{"compound": "Fm-3m BaO (100)/Fm-3m LaP (100) stack", "method": "r2SCAN+rVV10 with HSE06 band edges", "valence offset (film less substrate) [eV]": -2.14, "conduction offset (film less substrate) [eV]": 1.01}
{"compound": "F-43m ZnS (110)/Fddd Sc₂S₃ (001) stack", "method": "r2SCAN+rVV10 with HSE06 band edges", "valence offset (film less substrate) [eV]": -0.157, "conduction offset (film less substrate) [eV]": 1.31}
{"compound": "Pna2₁ MgSiN₂ (010)/Cmcm Ta₃N₅ (110) stack", "method": "r2SCAN+rVV10 with HSE06 band edges", "valence offset (film less substrate) [eV]": -0.622, "conduction offset (film less substrate) [eV]": 2.73}
{"compound": "Pm-3m SrTiO3(100) on P21/c ZnAs2(100)", "method": "r2SCAN+rVV10 with HSE06 band edges", "valence offset (film less substrate) [eV]": -2.98, "conduction offset (film less substrate) [eV]": -0.520}
{"compound": "Fm-3m KF(100) on Pnma Sr3GeO(010)", "method": "r2SCAN+rVV10 with HSE06 band edges", "valence offset (film less substrate) [eV]": -6.86, "conduction offset (film less substrate) [eV]": 0.887}
{"compound": "Pnma SrH₂ (001)/R-3m LaCuO₂ (01-12) stack", "method": "r2SCAN+rVV10 with HSE06 band edges", "valence offset (film less substrate) [eV]": -0.0745, "conduction offset (film less substrate) [eV]": 0.319}
{"compound": "Fm-3m SrF2(110) on I-42d ZnSnP2(110)", "method": "r2SCAN+rVV10 with HSE06 band edges", "valence offset (film less substrate) [eV]": -5.10, "conduction offset (film less substrate) [eV]": 2.25}
{"compound": "Fm-3m MgO (100)/Pnma TcP₃ (100) stack", "method": "r2SCAN+rVV10 with HSE06 band edges", "valence offset (film less substrate) [eV]": -1.37, "conduction offset (film less substrate) [eV]": 4.37}
{"compound": "Fm-3m NaCl (110)/I4/m Ga₂Te₅ (101) stack, coincidence cell 2", "method": "r2SCAN+rVV10 with HSE06 band edges", "valence offset (film less substrate) [eV]": -3.56, "conduction offset (film less substrate) [eV]": 1.63}
{"compound": "I-42d CdSnP2(110) on Pm-3m UO3(110)", "method": "r2SCAN+rVV10 with HSE06 band edges", "valence offset (film less substrate) [eV]": 1.76, "conduction offset (film less substrate) [eV]": 0.624}
{"compound": "Pnma LaRhO₃ (100)/Pm-3m LaAlO₃ (110) stack", "method": "r2SCAN+rVV10 with HSE06 band edges", "valence offset (film less substrate) [eV]": 1.31, "conduction offset (film less substrate) [eV]": -1.41}
{"compound": "Fm-3m CaSe(100) on P-3m1 BaMg2Bi2(0001)", "method": "r2SCAN+rVV10 with HSE06 band edges", "valence offset (film less substrate) [eV]": -2.06, "conduction offset (film less substrate) [eV]": 0.217}
{"compound": "C2/c NdNbO₄ (010)/C2/c YNbO₄ (010) stack", "method": "r2SCAN+rVV10 with HSE06 band edges", "remark": "4f levels left out", "valence offset (film less substrate) [eV]": 0.156, "conduction offset (film less substrate) [eV]": 0.157}
{"compound": "Fm-3m LiF(100) on P4/nmm BiOBr(001)", "method": "r2SCAN+rVV10 with HSE06 band edges", "valence offset (film less substrate) [eV]": -1.83, "conduction offset (film less substrate) [eV]": 7.23}
{"compound": "P4₂/mnm MgF₂ (100)/I4₁/amd NbBO₄ (110) stack, coincidence cell 2", "method": "r2SCAN+rVV10 with HSE06 band edges", "valence offset (film less substrate) [eV]": -2.63, "conduction offset (film less substrate) [eV]": 2.69}
{"compound": "P4mm BaTiO₃ (100)/Fm-3m BaS (100) stack", "method": "r2SCAN+rVV10 with HSE06 band edges", "valence offset (film less substrate) [eV]": -1.37, "conduction offset (film less substrate) [eV]": -1.15}
{"compound": "P4₂/mnm NiF₂ (101)/P2₁2₁2₁ BaSiO₃ (001) stack", "method": "r2SCAN+rVV10 with HSE06 band edges", "valence offset (film less substrate) [eV]": 0.0121, "conduction offset (film less substrate) [eV]": -0.459}
{"compound": "P-3m1 MgCl₂ (0001)/P6₃/m Ba₄Ta₂O₉ (0001) stack", "method": "r2SCAN+rVV10 with HSE06 band edges", "valence offset (film less substrate) [eV]": -4.47, "conduction offset (film less substrate) [eV]": -3.07}
{"compound": "Fm-3m Li₂Se (110)/Pbam PbZrO₃ (100) stack", "method": "r2SCAN+rVV10 with HSE06 band edges", "valence offset (film less substrate) [eV]": 0.620, "conduction offset (film less substrate) [eV]": 0.763}
{"compound": "F-43m ZnSe (100)/Pm-3m PbTiO₃ (100) stack", "method": "r2SCAN+rVV10 with HSE06 band edges", "valence offset (film less substrate) [eV]": 0.859, "conduction offset (film less substrate) [eV]": 0.494}
{"compound": "Fm-3m CdO(100) on P42/mnm SnO2(100), fit 2", "method": "r2SCAN+rVV10 with HSE06 band edges", "valence offset (film less substrate) [eV]": 1.43, "conduction offset (film less substrate) [eV]": -0.546}
{"compound": "Pm-3m SrTiO₃ (110)/F-43m AlP (110) stack", "method": "r2SCAN+rVV10 with HSE06 band edges", "valence offset (film less substrate) [eV]": -2.91, "conduction offset (film less substrate) [eV]": -1.84}
{"compound": "Pm-3m BaSnO₃ (100)/P4mm BaTiO₃ (100) stack", "method": "r2SCAN+rVV10 with HSE06 band edges", "valence offset (film less substrate) [eV]": -0.468, "conduction offset (film less substrate) [eV]": -1.17}
{"compound": "Fm-3m NaCl(100) on P63/mmc MnTe(10-10), fit 2", "method": "r2SCAN+rVV10 with HSE06 band edges", "valence offset (film less substrate) [eV]": -2.34, "conduction offset (film less substrate) [eV]": 3.28}
{"compound": "Fm-3m NaCl (110)/P-3m1 SnS₂ (0001) stack", "method": "r2SCAN+rVV10 with HSE06 band edges", "valence offset (film less substrate) [eV]": -0.321, "conduction offset (film less substrate) [eV]": 4.08}
{"compound": "Fm-3m HgF₂ (111)/F-43m GaAs (111)A stack, coincidence cell 3", "method": "r2SCAN+rVV10 with HSE06 band edges", "valence offset (film less substrate) [eV]": -1.97, "conduction offset (film less substrate) [eV]": -0.786}
{"compound": "Fm-3m BaTe (100)/Fm-3m SrTe (100) stack", "method": "r2SCAN+rVV10 with HSE06 band edges", "valence offset (film less substrate) [eV]": 0.0972, "conduction offset (film less substrate) [eV]": -0.0569}
{"compound": "P2/c ScTaO4(110) on Pa-3 MgSe2(110)", "method": "r2SCAN+rVV10 with HSE06 band edges", "valence offset (film less substrate) [eV]": -2.45, "conduction offset (film less substrate) [eV]": 0.678}
{"compound": "P4/nmm BiOCl (001)/P4₁2₁2 TeO₂ (100) stack", "method": "r2SCAN+rVV10 with HSE06 band edges", "valence offset (film less substrate) [eV]": -1.68, "conduction offset (film less substrate) [eV]": -2.44}
{"compound": "Fm-3m LiBr(100) on P4/nmm Bi2OS2(001)", "method": "r2SCAN+rVV10 with HSE06 band edges", "valence offset (film less substrate) [eV]": -1.16, "conduction offset (film less substrate) [eV]": 4.03}
{"compound": "I-42d CuInSe2(110) on P-4m2 AlInAs2(112) [zincblende (110)], fit 2", "method": "r2SCAN+rVV10 with HSE06 band edges", "valence offset (film less substrate) [eV]": -0.0772, "conduction offset (film less substrate) [eV]": -0.734}
{"compound": "Fm-3m Na₂Se (110)/R-3m Ba₃As₂O₈ (01-12) stack, coincidence cell 2", "method": "r2SCAN+rVV10 with HSE06 band edges", "valence offset (film less substrate) [eV]": 2.58, "conduction offset (film less substrate) [eV]": -0.737}